[DFT (r2SCAN)] V_O+H near the interface of the HfO2/SiO2/Si(001) stack (model 2), depth 1.0 Å into a-SiO2 above interface 1, the upper Si(001) face (remark: one site in one model; not checked against measurements): H binding energy (positive if bound) relative to interstitial H 2.7 Å into amorphous SiO2, Fermi level at the VBM of Si = -0.13 eV, hydrogen binding energy relative to the interstitial 2.7 Å inside amorphous SiO2, with the Fermi level at the middle of the Si band gap (positive if bound) = 0.07 eV, H binding energy (positive if bound) relative to interstitial H 2.7 Å into amorphous SiO2, Fermi level at the CBM of Si = -0.31 eV